| Compound | Symmetry | Method | Remark | Energy of mixing from Ti5S4 and Fe5S4 in the I4/m structure [meV/atom] |
|---|---|---|---|---|
| Ti2Fe3S4 | Cm | r2SCAN meta-GGA | doubtful: two programs disagree under PBEsol | -26.97 |